Computed values

Compound & Case & Method & Remark & Energy required for removal at the least strongly held site found, any ligands being taken from the surface [eV] \\
\hline
4H-SiC(0001), with one H on each top Si atom, after adsorbing 6.1 HCl per nm² & removal of one surface atom as SiHCl2(g), 0.98 nm² cell & r2SCAN+rVV10 & not checked against measurements; a rebuilt layer, which a real surface needn't reach; an upper bound; on the hexagonally stacked one of this polytype's two terraces & 2.53 \\